First-principles data

Formula & Symmetry & Case & Theory & Remark & σ$_{uniaxial}$ (tensile > 0) [GPa] \\
\hline
rock-salt SnSb & Fm-3m & +2% uniaxial strain along [111], other dimensions held & DFT-PBE & doubtful & 1.147 \\
CaZn$_{2}$Cu$_{3}$ & No. 65 & +3% uniaxial deformation along [100] & PW91 & - & 2.954 \\
Sn2CSi5 & Cmm2 & -1% uniaxial strain along [100] & WC & - & -0.907 \\
KBiHf$_{2}$O$_{6}$ & No. 25 & -3% uniaxial deformation along [010] & DFT-r2SCAN & - & -7.270 \\